First-principles data

According to r²SCAN with a full core hole, an O atom (neighbours Ga at 1.83 Å (which has 5 O), Ga at 1.86 Å (4 O), Zn at 2.06 Å (5 O)) in a-InGaZnO (In:Ga:Zn = 1:4:1) (undefected host, quenched structure no. 1, broadening width 1 eV, energies corrected to reproduce the experimental peak in ZnO) (remark: not checked against measurements; a learned potential made the glass) has an absolute height of the 1st of 2 peaks in the oxygen K-edge absorption spectrum of 1.06 Mb and an O K-edge XAS peak cross-section (peak 2 of 2) of 0.85 Mb. According to r²SCAN with a full core hole, an O atom (of a hydroxyl; neighbours In at 2.15 Å (which has 5 O), In at 2.23 Å (5 O), In at 2.44 Å (6 O); H at 0.983 Å; 0.98 Å from the defect) at interstitial H (charge +1; as a hydroxyl; nearest metals In at 2.6 Å, In at 2.8 Å, In at 2.9 Å, In at 2.9 Å and In at 3.1 Å) in amorphous indium-zinc oxide (5:1 In:Zn) (spectral broadening 1 eV, measured ZnO peak used as the energy calibration standard) (remark: not checked against measurements; a learned potential made the glass) has an absolute height of the 1st of 3 peaks in the oxygen K-edge absorption spectrum of 1.00 Mb, an O K-edge XAS peak cross-section (peak 2 of 3) of 1.39 Mb and a maximum cross-section of the 3rd of 3 peaks in the O K-edge absorption spectrum of 0.43 Mb. According to LAK with a full core hole on r²SCAN geometries, an O atom (neighbours Ga at 1.96 Å (which has 5 O), Zn at 2.04 Å (4 O), In at 2.09 Å (5 O), In at 2.47 Å (6 O)) in a-InGaZnO4 model prepared by cooling at 3 K/ps (undefected host, quenched structure no. 6, broadening width 1 eV, energies corrected to reproduce the experimental peak in ZnO) (remark: not checked against measurements; a learned potential made the glass) has an absolute height of the 1st of 2 peaks in the oxygen K-edge absorption spectrum of 1.14 Mb and an O K-edge XAS peak cross-section (peak 2 of 2) of 0.75 Mb. According to r²SCAN with a full core hole, an O atom (neighbours In at 2.12 Å (which has 6 O), In at 2.18 Å (6 O), In at 2.27 Å (6 O), In at 2.45 Å (6 O)) in amorphous In-Zn oxide (In:Zn = 1:1) (defect-free, quenched sample 5, 1 eV broadening, energy scale calibrated to ZnO's measured peak) (remark: not checked against measurements; a learned potential made the glass) has an absolute height of the 1st of 2 peaks in the oxygen K-edge absorption spectrum of 1.38 Mb and an O K-edge XAS peak cross-section (peak 2 of 2) of 0.73 Mb.